DFT results

Within r2SCAN+rVV10, the reaction Hf* + F* + HBr(g) → HfBr* + HF(g) at the added Hf atom (originally bonded to 6 F) on HfF4(100) with one added HfF4 unit (1.52 nm² cell) (remark: not checked against measurements) is found to have a reaction energy ΔE for taking up the ligand of 0.27 eV.